First-principles data

RbLi2ScAs2 (P-3m1)
functional: DFT (LDA)
remark: without LO-TO splitting
top optical phonon: 480 cm-1